DFT results

formula & system & functional & guest harmonic frequency ω (highest mode, sheet held rigid) [1/cm] & wavenumber of the guest's 2nd highest vibration in the harmonic approximation (sheet immobilised) [1/cm] & harmonic vib. freq. of the guest (3rd highest, fixed host) [1/cm] \\
\hline
one P atom on free-standing monolayer 1H-MoS2 with two S vacancies, one in each face and as close as they can be & where it lands & r2SCAN+rVV10 & 363 & 360 & 350 \\
one Br guest atom on free-standing monolayer 1H-WSe$_{2}$ with a top-and-bottom pair of V_Se (closest possible) & at its landing spot on the sheet & r2SCAN+rVV10 & 181 & 174 & 172 \\